Calculated properties

BiAuO3 in No. 62, Mössbauer hyperfine parameters of 197Au by r2SCAN+rVV10 => quadrupole splitting (Au) -2.03 mm/s, field gradient Vzz (Au) -18.1 ×10²¹ V/m², field gradient's asymmetry (Au) 0.61
IrCuIn2 in Amm2, 193Ir Mössbauer spectrum by r2SCAN => quadrupole splitting (Ir) 1.91 mm/s, field gradient Vzz (Ir) 12.3 ×10²¹ V/m², field gradient's asymmetry (Ir) 0.09
Au2Ga2Al in No. 194, Mössbauer hyperfine parameters of 197Au by r2SCAN => quadrupole splitting (Au) -2.04 mm/s, field gradient Vzz (Au) -19.3 ×10²¹ V/m², field gradient's asymmetry (Au) 0.00
Ba6AuGa2N in P21/c, 197Au Mössbauer spectrum by r2SCAN => quadrupole splitting (Au) 0.51 mm/s, field gradient Vzz (Au) 4.63 ×10²¹ V/m², field gradient's asymmetry (Au) 0.53
Ba6AuSe2I3 in No. 12, Mössbauer hyperfine parameters of 197Au by r2SCAN+rVV10 => quadrupole splitting (Au) -0.08 mm/s, field gradient Vzz (Au) -0.74 ×10²¹ V/m², field gradient's asymmetry (Au) 0.36
AuScS2 in No. 15, Mössbauer hyperfine parameters of 197Au by r2SCAN => quadrupole splitting (Au) -4.56 mm/s, field gradient Vzz (Au) -43.0 ×10²¹ V/m², field gradient's asymmetry (Au) 0.06
Pd15AuIn4 in P4/mmm, 197Au Mössbauer spectrum by r2SCAN => quadrupole splitting (Au) 0.12 mm/s, field gradient Vzz (Au) 1.11 ×10²¹ V/m², field gradient's asymmetry (Au) 0.00
La2Mg4IrAu in No. 38, Mössbauer hyperfine parameters of 197Au by r2SCAN => quadrupole splitting (Au) 3.03 mm/s, field gradient Vzz (Au) 27.0 ×10²¹ V/m², field gradient's asymmetry (Au) 0.60
CuAuTe in C2/m, 197Au Mössbauer spectrum by r2SCAN+rVV10 => quadrupole splitting (Au) 1.68 mm/s, field gradient Vzz (Au) 14.7 ×10²¹ V/m², field gradient's asymmetry (Au) 0.70
Ca4AuBiO in No. 107, Mössbauer hyperfine parameters of 197Au by r2SCAN+rVV10 => quadrupole splitting (Au) 2.93 mm/s, field gradient Vzz (Au) 27.7 ×10²¹ V/m², field gradient's asymmetry (Au) 0.00
IrSe2F in No. 160, Mössbauer hyperfine parameters of 193Ir by r2SCAN+rVV10 => quadrupole splitting (Ir) 2.80 mm/s, field gradient Vzz (Ir) 18.1 ×10²¹ V/m², field gradient's asymmetry (Ir) 0.00
La2YAuTe5 in Cmc21, 197Au Mössbauer spectrum by r2SCAN+rVV10 => quadrupole splitting (Au) 1.48 mm/s, field gradient Vzz (Au) 13.6 ×10²¹ V/m², field gradient's asymmetry (Au) 0.41
Ba8Rh3Au2 in C2/m, 197Au Mössbauer spectrum by r2SCAN => quadrupole splitting (Au) 0.55 mm/s, field gradient Vzz (Au) 5.03 ×10²¹ V/m², field gradient's asymmetry (Au) 0.43
Na4Au2BiSb in Amm2, 197Au Mössbauer spectrum by r2SCAN+rVV10 => quadrupole splitting (Au) -4.23 mm/s, field gradient Vzz (Au) -37.6 ×10²¹ V/m², field gradient's asymmetry (Au) 0.61
Cu3Au2Zn6 in No. 44, Mössbauer hyperfine parameters of 197Au by r2SCAN => quadrupole splitting (Au) -1.75 mm/s, field gradient Vzz (Au) -16.0 ×10²¹ V/m², field gradient's asymmetry (Au) 0.41
Hf3Ir2Zn in P4/mmm, 193Ir Mössbauer spectrum by r2SCAN => quadrupole splitting (Ir) -1.48 mm/s, field gradient Vzz (Ir) -9.59 ×10²¹ V/m², field gradient's asymmetry (Ir) 0.00